DFT results

r²SCAN+U+rVV10 predicts that monoclinic Ni₂P₂O₇ in C2/m, monoclinic has a net magnetization of 0.00 μB/atom.